Simulation summary

With r2SCAN, we obtain for SrCaMg₂Sn₂ (P3̄m1, no. 164) a mean Bader basin volume (Sr) of 22.4 Å³, a mean Bader basin volume (Ca) of 15.3 Å³, a mean Bader basin volume (Mg) of 9.2 Å³ and a mean Bader basin volume (Sn) of 57.2 Å³.